LDA run on ⅔ H + ⅓ I on Si(111) at +0.8% strain finished: grafting energy = -0.278 eV per site, ionisation potential = 5.07 eV, electron affinity = 4.65 eV